Simulation summary

crystal & system & functional & remark & result \\
\hline
Ta(NMe2)5 adsorbed on bare β-Ga2O3(010) & coverage 0.73 per nm², intact & r2SCAN+rVV10 & partly dissociated, with a bond stretched by over 18%; the surface is metastable, as it has a lower form; at best metastable, as a reacted form is lower in r2SCAN+rVV10 & shortest bond length between an Ta atom of the adsorbate and an O atom of the surface 2.08 Å; shortest bond length between an N atom of the adsorbate and an Ga atom of the surface 1.95 Å; maximum change in Ta–N bond length upon adsorption 0.483 Å; maximum change in C–N bond length upon adsorption 0.045 Å; maximum change in C–H bond length upon adsorption -0.018 Å \\
alpha-phase Al$_{2}$O$_{3}$ with a clean exposed (0001) plane & ordered monolayer of the thiol C6H5F9S (R-SH → RS* + H*, R = 1H,1H,2H,2H-perfluorohexyl, H* on a surface anion) & optB88-vdW on rev-vdW-DF2 geometries & this kind of calculation missed its lab check & SAM packing density with the lowest energy per adsorbate (2.04 vs 2.56 vs 3.41) 2.04 molecules/nm² \\